{"compound": "amorphous oxide with a metal composition of In:Ga:Zn = 1:2:1", "system": "Ga atom (bonded to 4 O; 3.63 Å from the defect) at an O vacancy (charge +2; the missing O was bonded to 2 In, 1 Ga and 1 Zn; nearest metals Ga at 2.1 Å, In at 2.3 Å, Zn at 2.6 Å, In at 3.1 Å and Zn at 3.3 Å)", "method": "LAK on r2SCAN geometries", "remark": "such values missed their lab check; a learned potential made the glass", "quadrupole coupling C_Q of ⁷¹Ga [MHz]": -16.5}
{"compound": "aqueous In(OH)F(H2O)-NHIn(OH)2(H2O) + HF + H3O⁺ reaction (In–N cleavage, InN cluster model)", "system": "3 further explicit waters, etchant at 1 mol/L, its parts already together, a path on which the metal first binds the new group", "method": "ωB97M-V/SMD//B3LYP-D4", "remark": "this method missed its lab check; the metal has fewer neighbors than in many solids, so may react far more easily than its film; the metal may hold too few waters; ωB97M-V's barriers on metals are below measured ones; forms with a further bridge, which can be much lower, were left out", "Gibbs energy barrier at 25 °C (largest rise from the reactants or any minimum reached first) [kJ/mol]": 73.8, "log10 of the Eyring rate per bond in s⁻¹ (25 °C, 1 mol/L of preassociated etchant)": -0.1}
{"compound": "gaseous Fe(iPr-amd)2", "system": "name: bis(N,N'-diisopropylacetamidinato)iron", "method": "G0W0@ωB97X-D3(BJ)//ωB97X-D3(BJ)", "remark": "not checked against measurements", "binding energy of occupied level 7 (counted from the highest, with levels of like energy grouped) [eV]": 9.0, "binding energy of occupied level 8 (counted from the highest, with levels of like energy grouped) [eV]": 9.2, "binding energy of occupied level 9 (counted from the highest, with levels of like energy grouped) [eV]": 9.3, "binding energy of occupied level 10 (counted from the highest, with levels of like energy grouped) [eV]": 10.3, "binding energy of occupied level 11 (counted from the highest, with levels of like energy grouped) [eV]": 10.6, "binding energy of occupied level 12 (counted from the highest, with levels of like energy grouped) [eV]": 10.9}
{"compound": "germanium vacancy (V_Ge) in the vicinity of the Ge(001)-GeO2 interface", "system": "7.9 Å into the Ge from interface 1, at a site bonded to 4 Ge", "method": "HSE06", "remark": "one site in one model; not converged with the cell's size; this method missed its lab check", "transition level above valence band of Ge (0/-1) [eV]": 0.05, "transition level below conduction band of Ge (0/-1) [eV]": 0.62, "transition level above valence band of amorphous GeO2 (0/-1) [eV]": 3.57, "transition level below conduction band of amorphous GeO2 (0/-1) [eV]": 1.62, "transition level above valence band of Ge (-1/-2) [eV]": 0.18, "transition level below conduction band of Ge (-1/-2) [eV]": 0.49}
{"compound": "H-containing amorphous SiOCN (11 at.% H, simulated as Si40O40N18C10H14)", "system": "reaction Si-O + HBr → Si-Br + H-O of one molecule with one Si-O bond, at one 1.64 Å bond picked as typical, with the attacked Si bonded to 2 O and 2 C, and the leaving O to 2 Si at an angle of 120° to the bond, at the transition state", "method": "r2SCAN+rVV10", "remark": "the glass is a bond-switching model; a higher saddle may lie on the way", "distance from the attacked Si to the leaving O [Å]": 2.29, "distance from the attacked Si to the molecule's Br [Å]": 2.44, "distance from the molecule's Br to the transferred H [Å]": 2.15, "distance from the leaving O to the transferred H [Å]": 0.98}
{"compound": "amorphous oxide with a metal composition of In:Ga:Zn = 4:2:3", "system": "In atom (bonded to 5 O; to 6 O without the defect; 2.13 Å from the defect) at an O vacancy with one H 3.4 Å away (charge -1; as H on metal; the missing O was bonded to 1 In, 1 Ga and 2 Zn; the metals nearest to the vacant site are In at 1.4 Å, In at 2.1 Å, In at 2.1 Å, Zn at 3.0 Å and Ga at 3.4 Å)", "method": "LAK on r2SCAN geometries", "remark": "such values missed their lab check, which had only other elements; a learned potential made the glass; metals trap two of the electrons, and in HSE06 such forms are almost never as stable as charge +1; the sign means little, as η is near 1", "quadrupole coupling C_Q of ¹¹⁵In [MHz]": 245}
{"compound": "amorphous indium-zinc oxide (1:5 In:Zn)", "system": "Zn atom (bonded to 4 O; 2.49 Å from the defect) at interstitial H (charge -1; as a hydroxyl; nearest metals Zn at 2.4 Å, Zn at 2.5 Å, Zn at 2.7 Å, Zn at 2.8 Å and Zn at 2.8 Å)", "method": "LAK on r2SCAN geometries", "remark": "such values missed their lab check; a learned potential made the glass; it may ionize in a larger cell; metals trap two of the electrons, and in HSE06 such forms are almost never as stable as charge +1", "quadrupole coupling C_Q of ⁶⁷Zn [MHz]": -15.4}
{"compound": "Ar diffusion along the coincidence interface of Rh(111) with Al-terminated α-Al2O3(0001)", "system": "matched at 3:1 surface cells, rotated by 30°, Al2O3 strained by -2.2% and -2.2%", "method": "r²SCAN", "remark": "this method missed its lab check; an idealized interface; the cell's two interfaces act on each other across the thin layer", "energy of the substitutional Ar above the most stable state of Ar there [eV]": 1.33, "energy of the pair of substitutional Ar and a vacancy on Rh sites above the most stable state of Ar there [eV]": 0.00}
{"compound": "gas-phase reaction WOCl3F + HF → WOCl2F2 + HCl", "method": "PW6B95-D3(BJ)//ωB97X-D3(BJ)", "remark": "the same calculation in ωB97M-V missed its lab check on activation energies", "activation enthalpy at 298 K (from separated reactants, singlet path) [kJ/mol]": 23.0}
{"compound": "β-Si3N4(0001) surface terminated with 6.0 NH2 and 6.0 NH per nm²", "system": "band of the Hf-N stretch of NH2 bonded to Hf and N (mixed with the symmetric Hf-N stretch of NH2 bonded to Hf and Si; one mode per cell) at the reacting site after the step N-HfCl3* + N2H4 → N-HfCl2(NHNH2)* + HCl (earlier: HfCl4 binds at N-H and loses Cl as HCl), 1.5 nm² cell", "method": "r2SCAN+rVV10", "remark": "the product may have lower forms; less sure, as it couples to atoms that were held", "share of the named motion in the band [%]": 50}
{"compound": "Co(0001) at zero adsorbate coverage", "system": "etch step CF4(g) → CF3 (near the surface, with no covalent bond to it) + F (on 3 Co) (CF4 breaking its C-F bond), 0.84 nm² cell", "method": "r2SCAN+rVV10", "zero-point correction to the activation barrier (from the adsorbed state) [eV]": -0.09, "zero-point correction to the transition-state energy (relative to the separated reactants) [eV]": -0.08, "zero-point correction to the adsorption energy before reaction [eV]": 0.01, "zero-point correction to the reaction energy (from the separated reactants to the product) [eV]": -0.08}
{"compound": "amorphous gallium-zinc oxide (2:1 Ga:Zn)", "system": "O atom (bonded to 3 Ga at 1.88 to 1.94 Å), defect-free, quenched sample 6", "method": "HSE06 on r2SCAN geometries", "remark": "such values missed their lab check; a learned potential made the glass", "quadrupole coupling C_Q of ¹⁷O [MHz]": 6.19}
{"compound": "amorphous In-Ga-Zn oxide (In:Ga:Zn = 2:2:1)", "system": "O atom (neighbours Ga at 1.85 Å (which has 4 O), Ga at 1.96 Å (5 O), In at 2.09 Å (6 O)), defect-free, quenched sample 6, 1 eV broadening, energy scale calibrated to ZnO's measured peak", "method": "r2SCAN with half a core hole", "remark": "such values missed their lab check; a learned potential made the glass", "onset of the O K-edge absorption (where the cross-section reaches 0.25 Mb) [eV]": 532.43, "centroid of the O K-edge absorption (over 528 to 548 eV) [eV]": 539.16, "peak energy of the O K-edge absorption (1st of 4 peaks) [eV]": 534.5, "peak energy of the O K-edge absorption (2nd of 4 peaks) [eV]": 538.4, "peak energy of the O K-edge absorption (3rd of 4 peaks) [eV]": 540.9, "peak energy of the O K-edge absorption (4th of 4 peaks) [eV]": 544.1}
{"compound": "NH2/H-terminated Si(100)-(2×1) (one of each per dimer, all NH2 on the same side of the dimer row)", "system": "band of the bend of SiH bonded to three Si (2 modes per cell) at the reacting site before the step N-H* + Hf(NEtMe)4 → N-Hf(NEtMe)3* + HNEtMe, 1.2 nm² cell", "method": "GGA-PBEsol", "remark": "not checked against measurements; rough, from few k-points", "infrared intensity (per cell, summed over both in-plane directions) [km/mol]": 590}
{"compound": "wz-GaN:Mg,Ti with 16.7% Mg and 16.7% Ti as percentages of all cation sites", "system": "(0001) film at +2% biaxial strain, one quasi-random Ga32Mg8Ti8N48 cell", "method": "r2SCAN+rVV10", "effective coordination number of Ga": 3.9, "mean bond length of Ga [Å]": 1.964, "effective coordination number of Mg": 3.9, "mean bond length of Mg [Å]": 2.077, "effective coordination number of Ti": 3.9, "mean bond length of Ti [Å]": 1.937}
{"compound": "rock salt-type ZnO:Na,Ga (4.17% Na, 4.17% Ga, relative to all cations)", "system": "stress-free, one quasi-random Zn44Na2Ga2O48 cell", "method": "HSE06 on r2SCAN+rVV10 geometries", "remark": "the same calculation in r2SCAN+rVV10 missed its lab check", "energy relative to the wurtzite phase [meV per formula unit]": 234.5}